{"formula": "Q³ α-cristobalite SiO₂(101) surface (4.9 SiOH nm⁻²)", "case": "band of the bend of OH bonded to Si (mixed with the Si-O stretch of OH bonded to Si; motion of the slab's own bonds; the 3rd highest in wavenumber of 3 such; one mode per cell) at the reacting site before the step B-O-H* + HfCl4 → B-O-HfCl3* + HCl (earlier: BCl3 binds at O-H and loses Cl as HCl, then H2O replaces the grafted group's Cl with OH, releasing HCl (twice)), supercell cross-section 1.6 nm²", "xc": "rev-vdW-DF2", "remark": "such values missed their lab check in r2SCAN+rVV10", "harmonic wavenumber [cm-1]": 866}
{"formula": "pristine Ru(0001) slab", "case": "band of the scissor of CH2 bonded to C and three Ru (one mode per cell) at the reacting site before the step ZnEt* → Zn* + Et* (earlier: ZnEt2 dissociates at its bond to Et), supercell cross-section 1.0 nm²", "xc": "r²SCAN+rVV10", "remark": "such values missed their lab check in r2SCAN+rVV10", "harmonic wavenumber [cm-1]": 1189, "harmonic wavenumber with D in place of H [cm-1]": 834}
{"formula": "ferroelectric orthorhombic hafnium(IV) oxide", "case": "substitutional Zr on the Hf site paired with an interstitial H atom, charge +1, C1 symmetry, local vibrational mode: the 2nd highest of 3, a bend or wag of H across its bond to O", "xc": "PBEsol at r²SCAN's lattice", "harmonic wavenumber [cm-1]": 933}
{"formula": "β-Si3N4(10-10) with 4.5 NH2 and 4.5 NH per nm²", "case": "band of the N-H stretch of hydrogen-bonded NH2 bonded to Hf and Si (one mode per cell) at the reacting site after the step N-H* + HfCl4 → N-HfCl3* + HCl, 1.3 nm² cell", "xc": "rev-vdW-DF2", "remark": "such values missed their lab check in r2SCAN+rVV10; the product may have lower forms", "harmonic wavenumber [cm-1]": 2914}